Crystal; Symmetry; Case; Theory; Remark; Result; measured
tetragonal Ba2YO3F; P4/nmm, #129; (100) surface, 8.7 Å thick layer; HSE; -; "average nearest-neighbour interatomic distance 2.334 Å; height difference between the highest and lowest nuclei in the film 6.756 Å; shortest nearest-neighbor distance 2.124 Å"; -
cubic intermetallic ScRhPtZn; F-43m, #216; neutral Pt vacancy, 32-atom supercell; r²SCAN; doubtful; density of electronic states g(E) within roughly 0.4 eV on either side of the Fermi level 0.398 states/eV per atom; -
triclinic Zn3AsPO8; P1, #1; -; HSE; -; calculated band gap 4.49 eV; -
In2PSb; Cm; (010) surface, 10.9 Å film; HISS+SOC; -; ionization potential 5.34 eV; -
tetragonal tin(IV) sulfide; I4_1/amd, #141; Be-for-Sn substitution, sublattice concentration 1/8; HSE; doubtful: it includes the strain energy of another functional's geometry; energy of substitution 2.02 eV; -
Sr2ZrAlO6; Fm-3m; Ti substituting for Zr, 1 in 4; r²SCAN; -; energy of substitution 0.39 eV; -
CaSb2F12; C2; sheet, 2 layers; r2SCAN+D3(BJ); doubtful; mh* (harmonic average over directions) 5.441 mₑ; -
rhombohedral Cu3NbS3Se; R3m, #160; Co-for-Cu substitution, sublattice concentration 1/12; DFT-LDA; -; calculated ε(lowest unoccupied) − ε(highest occupied) 0.280 eV; -
monoclinic K2PdZnCdCl8; Cm, #8; -; GGA-PBEsol; -; "mean electronic dielectric constant ε∞ 3.438; orientationally averaged refractive index in the long-wavelength limit 1.854"; -
rhombohedral intermetallic RuNi2Cu2; R-3m, #166; (10-11) surface, 6.6 Å thick layer; rev-vdW-DF2; -; density of electronic states g(E) within roughly 0.2 eV on either side of the Fermi level 1.256 states/eV per atom; -
triclinic intermetallic Ta8Nb5; P-1, #2; (100) surface, 15.7 Å thick layer; r²SCAN; -; surface energy 2.61 J m-2; -
TlSe-type InGaTe2; I4/mcm; Ni substituting for In, 1 in 8; GGA-PBEsol; doubtful: the cell's symmetry or starting geometry may have kept it from a lower structure; energy of substitution 2.74 eV; -
monoclinic CdIn5Ga2As6Sb2; Cm, #8; dopant pair: middle; r²SCAN; -; calculated ε(lowest unoccupied) − ε(highest occupied) 0.000 eV; -
trigonal Cd7HgS6Se2; P3m1, #156; Sb-for-Se substitution (next to 1 Cd and 3 Hg), sublattice concentration 1/6; HSE; -; "calculated largest energy gap near the Fermi level 0.503 eV; calculated ε(lowest unoccupied) − ε(highest occupied) 0.000 eV"; -
Mg2Ga4SnGeN8; Amm2; -; HSE; -; mean atomic volume 12.1 Å^3/atom; -
monoclinic Ge2ZrF8; C2/m, #12; 2D form, 1 layer thick; vdW-DF3-opt2; -; calculated minimum vertical band gap 4.693 eV; -
GdAl2Si2; P-3m1; (11-20) surface, 6.3 Å film; r2SCAN+SOC; -; magnetization M 1.44 μB per atom; -
orthorhombic ordered Hg0.5Zn0.5S; Pmn2_1, #31; (100) surface, 9.8 Å thick layer; HSE; -; "average nearest-neighbour interatomic distance 2.358 Å; height difference between the highest and lowest nuclei in the film 8.493 Å; shortest nearest-neighbor distance 2.269 Å"; -
tetragonal titanium molybdenum germanide Ti2MoGe2; P4/mbm, #127; -; DFT-LDA; doubtful: it includes the strain energy of another functional's geometry; formation energy -0.61 eV per atom; -
monoclinic strontium lanthanum silver telluride SrLaAgTe3; P2_1/m, #11; -; PET-OMat-S+D3(BJ) (machine-learned potential); -; Debye characteristic temperature from elastic data 183.4 K; -
trigonal Y3Sb2S; P-3m1, #164; (10-10) surface, 14.4 Å thick layer; HSE12s; doubtful: it includes the strain energy of another functional's geometry; surface energy 1.37 J m-2; -
Pd5Sn; C2/m; Pt substituting for Pd (site 3 of 3), 1 in 30; r2SCAN+SOC; doubtful: it includes the strain energy of another functional's geometry; energy of substitution 0.17 eV; -
monoclinic bismuth tantalate; Cm, #8; (010) surface, 7.9 Å thick layer; HISS; -; calculated band gap 4.88 eV; bulk BiTaO4 (phase not stated): band gap = 2.6 eV
trigonal hafnium ditelluride; P-3m1, #164; neutral Te vacancy, (0001)-oriented, in-plane biaxial strain of -2.4%, supercell size 27 atoms; r2SCAN+rVV10; doubtful; density of electronic states g(E) within roughly 0.4 eV on either side of the Fermi level 0.416 states/eV per atom; -